{"compound": "C4 Mo1 Si2 Ti1", "space_group": "P3m1, trigonal", "system": "external pressure of 16 GPa", "method": "r2SCAN", "change in volume [%]": -6.598}
{"compound": "ScInAuAl", "space_group": "Pmmm", "system": "on the lattice of ScInGaAl", "method": "PET-MAD-S 1.6 (machine-learned potential)", "lowest optical phonon at the zone centre (negative if imaginary) [cm⁻¹]": 52.66}